Within SevenNet-0 (machine-learned potential), Bi₄Se₃O₄ (Amm2, No. 38) (under biaxial strain of -3.6% in the (010) plane, other dimensions fixed) (remark: without LO-TO splitting) is found to have a highest zone-center phonon frequency of 410 cm-1. Within SevenNet-l3i5 (machine-learned potential), AgSc₄AlSe₈ (P4̄2m, No. 111) (remark: without LO-TO splitting) is found to have a highest zone-center phonon frequency of 345 cm-1.